* CaHfN₂ (space group Imma, No. 74), C2/m ordering: PET-OMat-S (machine-learned potential) energy relative to the R3̄m ordering 155.8 meV/atom
* SrScS₂ (space group Imma, No. 74), C2/m ordering: MS2 (remark: doubtful: it includes the strain energy of another functional's geometry) energy relative to the R3̄m ordering 75.24 meV/atom
* Hf3ZrC2 (space group Pm): OFR2 (remark: doubtful: it includes the strain energy of another functional's geometry) energy relative to the R3̄m ordering 0.057 meV/atom
* LaLuP₂ (space group Imma, No. 74): DFT (PBEsol) energy relative to the R3̄m ordering 36.83 meV/atom
* TiAg (space group Imma): rev-vdW-DF2 (remark: doubtful: it includes the strain energy of another functional's geometry) energy relative to the R3̄m ordering 11.39 meV/atom
* Pt₃PdSe₈ (space group P2/m, No. 10): GFN1-xTB (tight binding) (remark: doubtful: it includes the strain energy of another functional's geometry) energy relative to the R3̄m ordering 2.087 meV/atom
* La₄AgZn₂Al (space group C2/m, No. 12), C2/m ordering: HSE12s (remark: doubtful: it includes the strain energy of another functional's geometry) energy relative to the R3̄m ordering -1.761 meV/atom
* CuInSe2 (space group Cmmm), P2/m order with 67% unlike pairs: vdW-DF-C09 (remark: doubtful: it includes the strain energy of another functional's geometry) energy relative to the R3̄m ordering 41.35 meV/atom
* Pb₄STe₃ (space group R3̄m, No. 166), ordered R3m structure with 25% unlike-atom pairs: DFT (PBEsol) energy relative to the R3̄m ordering 0.088 meV/atom
* La₂PAs (space group P4/mmm, No. 123): RPA@r²SCAN (remark: doubtful: it includes the strain energy of another functional's geometry) energy relative to the R3̄m ordering 6.986 meV/atom
* Ba₄AgAu₂Bi (space group R3m, No. 160), ordered R3m structure with 25% unlike-atom pairs: HSE06 hybrid DFT (remark: doubtful: it includes the strain energy of another functional's geometry) energy relative to the R3̄m ordering 0.472 meV/atom
* Zr3TaSe8 (space group P2/m): HSE06 hybrid DFT (remark: doubtful: it includes the strain energy of another functional's geometry) energy relative to the R3̄m ordering 2.147 meV/atom